an O vacancy with added F near the interface of amorphous HfO2 on amorphous SiO2, 0.8 Å into the amorphous SiO2 from interface 1 / DFT (r2SCAN) (remark: one site in one model; a nearby site is lower; a lower state of another sort isn't counted; not checked against measurements) / energy released on binding a free F atom, with the Fermi level at the valence-band maximum of amorphous HfO2: 4.90 eV